DFT results

Zr₂Ag₅B₂ in P3̄m1, No. 164, element: Ag
functional: r2SCAN, harmonic
lowest Γ-point optical phonon frequency (r2SCAN, negative if imaginary): 39 cm-1
max. phonon frequency at q = 0 (r2SCAN, without NAC): 837 cm-1
ω_min at cell-doubling q-points (r2SCAN, negative if imaginary): 20 cm-1
most negative vibrational frequency with the r2SCAN meta-GGA (0 if all frequencies are real): 0 cm-1
max. phonon freq. (r2SCAN): 837 cm-1
average phonon frequency (r2SCAN): 235 cm-1